AM05 gives orthorhombic Al2BGaN4 [Aem2] (remark: doubtful: it includes the strain energy of another functional's geometry) an E_form of -1.12 eV atom⁻¹.
MACE-MPA-0 (machine-learned potential) predicts that rhombohedral SSeSn [R3m] (remark: doubtful: it includes the strain energy of another functional's geometry) has an E_form of -0.06 eV atom⁻¹.
PBE+D3(BJ) gives triclinic BrCl3Mg2 [P-1] an E_form of -1.93 eV atom⁻¹.
SevenNet-0 (machine-learned potential) gives a two-dimensional (2D) nanosheet of NbNiSe4 (remark: doubtful: it relaxed to a cell whose proportions differ from the given one's by over 8%) an E_form of -0.52 eV atom⁻¹.